Simulation summary

[PBEsol ΔSCF on HSE06 geometries] (0001) GaN capped with Al₂O₃, Ga atom (bonded to 4 N at 1.95 to 1.97 Å; 3.7 Å from the defect's centre; 1.6 Å into the GaN from the interface at the N face (000-1) of GaN) at interstitial H (charge +1; 2.3 Å into the GaN from the interface at the N face (000-1) of GaN) in a stack (remark: atoms' shifts narrowly missed their lab check; one small model of the interface; the glass has partly ordered): EB(Ga 2p) − ⟨EB⟩(Ga 2p inside defect-free GaN) = 0.56 eV, gallium 2p chemical shift excluding final-state screening, referred to the average photoemission line inside the GaN without the defect = 0.47 eV, contribution of final-state effects to the gallium 2p XPS peak shift from the mean position inside the GaN without the defect = 0.09 eV
[DFT-r2SCAN] low-density a-InGaZnO₄ (ρ = 5.53 g/cm³), O atom (bonded to 2 In and 1 Ga; 2.54 Å from the defect) at interstitial H (charge +1; as a hydroxyl; nearest metals In at 2.7 Å, In at 2.7 Å, Ga at 2.9 Å, In at 3.6 Å and Ga at 4.0 Å) (remark: such values missed their lab check; a learned potential made the glass): oxygen-17 quadrupolar coupling C_Q = 4.35 MHz, asymmetry parameter of the nuclear quadrupole interaction = 0.58
[HSE06+rVV10 on r2SCAN+rVV10 geometries] free-standing monolayer h-BN with a four-atom hole (one N and its three neighbours) whose 6 rim atoms are O-substituted, plus one adsorbed Ti atom (remark: the same calculation in r2SCAN+rVV10 missed its lab check): maximum binding energy over all sites, relative to the free atom (positive = bound) = 0.81 eV, saddle-point energy for passing through, measured from the free-atom limit = -0.79 eV, energy of the lowest-energy site referenced to the adatom on the pristine sheet = -0.12 eV, energy relative to an adatom on the pristine sheet at the transition state for passing through = -0.09 eV
[PBEsol on r2SCAN+rVV10 geometries] TiO₂ anatase, (101) film, +0.5% epitaxial strain, C2/m phase, ideal anatase axes (remark: not checked against measurements): average BEC of Ti along a = 6.61 e, mean Born charge of titanium in the b direction = 6.50 e, mean titanium Born dynamical charge along c = 5.73 e, average BEC of O along a = -3.30 e, mean Born charge of oxygen in the b direction = -3.25 e, mean oxygen Born dynamical charge along c = -2.87 e
[rev-vdW-DF2] CH₃CH(CH₂)CH₃* → CH₃CH(CH)CH₃* + H* step on the Al-terminated γ-TiAl(110) slab (remark: this method missed its lab check): activation energy from the adsorbed reactant = 0.76 eV
[RPBE] a single Cu adatom on two layers of pseudomorphic Al on Ru(0001) (remark: the same calculation in r2SCAN+rVV10 missed its lab check on metal adatoms; the adatom is metastable, as it's lower once it enters or rearranges the surface; the added element's arrangement is assumed): energy change on adsorbing an isolated atom on the surface (negative if bound) = -2.092 eV
[r2SCAN+rVV10] HfCl4 adsorbed on α-quartz SiO2(0001) with 9.7 geminal silanols per nm², coverage 0.70 per nm², intact: min. d(Hf–O), adsorbate Hf to surface O = 2.29 Å, shortest hydrogen bond donated by surface O-H groups, H···Cl distance = 2.42 Å, maximum change in Hf–Cl bond length upon adsorption = 0.136 Å
[DFT (LDA)] Ca and Ta co-doped wurtzite GaN (16.7% and 8.33% of cation sites, respectively), 0 GPa, one Ga₃₆Ca₈Ta₄N₄₈ quasirandom supercell, lowest of the unconstrained ferroelectric switching paths found, 48 formula units (remark: not checked against measurements): polarization reversal barrier = 83.5 meV per formula unit